Simulation summary

TiRu in Pm-3m, Si diffusion by exchange with a vacancy, substitutional on the Ru site, paired with V_Ru
functional: r2SCAN
remark: this method missed its lab check; a structure wasn't relaxed in its final electronic state; an upper bound
diffusion activation energy at constant vacancy concentration: 3.82 eV

Al vacancy with added H near the amorphous Al2O3/amorphous InGaZnO4 interface, 1.8 angstroms inside the Al2O3 (amorphous) from interface 1
functional: HISS
remark: one site in one model; the passivant doesn't stay bonded at the defect; its depth differs with its charge; the same calculation in HSE06 missed its lab check
(0/-2) charge transition level above the a-InGaZnO4 VBM: 1.82 eV

CoSi2 (cobalt disilicide) in Fm-3m, cleavage fracture on a (111) plane decorated with Ta_Co substitutional defects, C1 fluorite type, Ta density 2.05 nm⁻² (1/4 planar primitive cells), cell kept neutral, split between atomic planes 1.53 Å apart, Si as the outermost layer on each side, Ta ending up on the relaxed post-cleavage surface
functional: r2SCAN
work function (of the face with Ta): 4.84 eV

isolated Mn adatom on Rh(100)
functional: PBEsol
remark: the same calculation in r2SCAN+rVV10 missed its lab check on metal adatoms
E_ads (vs. isolated atom, negative = bound): -4.490 eV

zinc-blende gallium phosphide in F-43m, substitutional Si impurity at the Ga site neighboring a missing Ga atom, charge state -2
functional: r2SCAN
net Bader charge of one phosphorus atom located 4.0 Å from the centre of the defect: -1.03 e
net Bader charge of one gallium atom located 4.2 Å from the centre of the defect: 0.77 e
average partial charge from Bader analysis of 4 gallium atoms 5.0 Å away from the defect center: 0.77 e
net Bader charge of one gallium atom located 5.7 Å from the centre of the defect: 0.78 e

S_O near the amorphous Al2O3/MoS2 monolayer heterointerface, 6.6 Å from interface 1 in a-Al2O3, coordinated by 3 Al
functional: TASK
remark: one site in one model; shallow levels aren't counted; includes a wider rearrangement of the stack
stable defect charge at E_F = E_V of 1L-MoS2: 2 e
thermodynamically stable charge state q at E_F = E_c of monolayer MoS2: 0.00 e

MoC (molybdenum monocarbide) in P-6m2, substitutional Be impurity at the C site
functional: RPBE on r2SCAN geometries
remark: not checked against measurements
defect formation energy of dissolved Be, carbon chemical potential from diamond, Be from its bulk: 2.93 eV

a-InZnO (In:Zn = 1:5), In atom (bonded to 4 O and 2 H; to 5 O without the defect; 1.92 Å from the defect) at an O vacancy holding two H (charge 0; as two H on metals; the missing O was bonded to 2 In and 2 Zn; nearest metals Zn at 1.9 Å, In at 2.2 Å, In at 2.5 Å, Zn at 2.7 Å and Zn at 3.6 Å)
functional: LAK on r2SCAN geometries
remark: such values missed their lab check, which had only other elements; a learned potential made the glass
quadrupole coupling constant C_Q of ¹¹⁵In: 216 MHz